Computed values

crystal	space group	method	ε′(633 nm)	absorptive part ε2 of the complex permittivity for 633 nm light
monoclinic HfNb₂Ta₈	C2/m, #12	r²SCAN	-5.7	8.0